Computed values

r2SCAN-D4/SMD//B3LYP-D4 with no outer waters run on the aqueous equilibrium [Ga(H2O)6]³⁺ + C2H3N4⁻ ⇌ [Ga(C2H4N4)(OH)(H2O)4]²⁺ + H2O, ligand, in any protonation state: 3-amino-1,2,4-triazole (remark: the same calculation in ωB97M-V/SMD missed its lab check; the method's mean absolute error on like measurements is 8.8 log units) finished: log10 of the binding constant at 25 °C = 25.3
RPBE//PBE0-D3(BJ) run on gas-phase reaction Al(CH3CH(CH2)CH3)2(acac) → AlH(CH3CH(CH2)CH3)(acac) + CH3C(CH2)CH3, acac: acetylacetonate (remark: the same calculation in ωB97M-V missed its lab check) finished: reaction enthalpy at 298 K = 60.5 kJ/mol